Calculated properties

Task: estimate the r2SCAN+rVV10 result for C12H8MnN2O4 (C2/c).
Answer: E_f -0.36 eV per atom

Q: What does DFT (r2SCAN) give for KCaCd2F8 (Pmmm)?
A: The E_f is -2.77 eV per atom.

Task: estimate the r2SCAN+U result for Cs4PuBr6 (Cmce).
Answer: E_f -2.01 eV per atom

Q: What does DFT (r2SCAN) give for CoAu2Zn8 (Immm)?
A: The E_f is -0.12 eV per atom.

Task: estimate the r2SCAN+rVV10 result for C12H16N2O2S (P-1).
Answer: E_f -0.15 eV per atom

Task: estimate the r2SCAN+rVV10 result for BaAs (P-6m2).
Answer: E_f -1.25 eV per atom

Task: estimate the DFT (r2SCAN) result for Mn2ZnGa (P4/mmm).
Answer: E_f -0.15 eV per atom

Q: What does DFT (r2SCAN) give for La2Ru2Al3 (C2/m)?
A: The E_f is -0.57 eV per atom.

Task: estimate the DFT (r2SCAN) result for V4NiGa (Cmmm).
Answer: E_f -0.24 eV per atom

Q: What does DFT (r2SCAN) give for Pd2Pt9Au (P4/mmm)?
A: The E_f is 0.00 eV per atom.

Task: estimate the DFT (r2SCAN) result for TiNbFe2 (P4/mmm).
Answer: E_f -0.07 eV per atom

Q: What does DFT (r2SCAN) give for Ir3Ga2S2 (R-3m)?
A: The E_f is -0.34 eV per atom.

Q: What does DFT (r2SCAN) give for CsNaAc2O4 (Cmcm)?
A: The E_f is -2.73 eV per atom.

Task: estimate the DFT (r2SCAN) result for ZnAlF6 (R-3).
Answer: E_f -2.81 eV per atom

Q: What does DFT (r2SCAN) give for Ca2MgS3 (Immm)?
A: The E_f is -2.16 eV per atom.

Task: estimate the DFT (r2SCAN) result for iron tetraphosphide (FeP4) (C2/c).
Answer: E_f -0.35 eV per atom

Q: What does DFT (r2SCAN) give for YAu7Al5 (Imm2)?
A: The E_f is -0.52 eV per atom.

Task: estimate the DFT (r2SCAN) result for VFe4Ir (C2/m).
Answer: E_f -0.18 eV per atom

Q: What does DFT (r2SCAN) give for AgPdAuF6 (P42nm)?
A: The E_f is -1.23 eV per atom.

Q: What does DFT (r2SCAN) give for CaPd2F6 (C2/c)?
A: The E_f is -2.25 eV per atom.

Q: What does DFT (r2SCAN) give for ThRhH6 (R-3m)?
A: The E_f is -0.42 eV per atom.

Q: What does DFT (r2SCAN) give for HfTaMn (I4mm)?
A: The E_f is 0.01 eV per atom.

Q: What does r2SCAN+rVV10 give for C15H14INO (P21)?
A: The E_f is -0.07 eV per atom.

Task: estimate the r2SCAN+rVV10 result for TlAgPuCl6 (P-31c).
Answer: E_f -1.60 eV per atom